DFT results

RPBE predicts that the (001) ZrTaN surface (space group P4/nmm) has a ΔE_H (RPBE) of 0.267 eV. RPBE gives Ti₃ReRh₂ (space group P4/mmm) (remark: −1.04 eV on another face) a ΔE_H (RPBE) of -0.494 eV. RPBE predicts that the (109) Fe₅Pt₄ surface (space group I4/mmm) has a ΔE_H (RPBE) of -0.48 eV. RPBE predicts that the (001) surface of Cr3MnAl2 (space group P4mm) has a ΔE_H (RPBE) of -0.27 eV. RPBE gives the (110) Hf₂ReCu surface (space group Fm-3m) a ΔE_H (RPBE) of -0.844 eV. RPBE predicts that the (10-10) Pt₂GaSi₂ surface (space group P6₃/mmc) has a ΔE_H (RPBE) of -0.33 eV. RPBE gives the (10-10) Ti₃SiC₂ MAX phase surface a ΔE_H (RPBE) of 0.03 eV. RPBE predicts that the (101) BaAu surface (space group Pnma) (slab: large) (remark: relaxed again to a volume 8% larger than its try's) has a ΔE_H (RPBE) of -0.204 eV.